Compound	Symmetry	Functional	Remark	Result
NbRhSn	F-43m	PBEsol	-	theoretical energy band gap 0.7 eV
LaAl2GaN4	Pmm2	r2SCAN	-	V/N 13 A^3/atom
MgLu2Zn	Fm-3m	HSE06	-	bulk modulus B0 54 GPa
NbMnFe	Imma	HSE06	-	mean density of states in a window of roughly ±0.2 eV centred on EF 0.610 states/eV per atom; VRH shear modulus G 47.34 GPa; VRH Young's modulus 133.8 GPa; Voigt-Reuss-Hill Poisson ratio ν_VRH 0.413; aggregate compressional wave velocity VP 5.962 km s⁻¹; transverse sound velocity vt of the polycrystalline aggregate 2.293 km s⁻¹
Nb2AgCl12	P-1	r²SCAN+D3(BJ)	-	ΔEf -1.3 eV/atom
CaSrICl3	R3m	PBEsol	-	Debye temperature derived from elastic moduli 166.3 K
Li2ReCl6	R-3	r²SCAN+rVV10	doubtful	hole effective mass mh* harmonically averaged over directions 2.229 m0
HfZrPb4	P-1	OFR2	-	mean density of states in a window of roughly ±0.4 eV centred on EF 0.425 states/eV per atom; mixing energy relative to ZrPb2 and HfPb2 in the Cmcm structure 0.309 meV per atom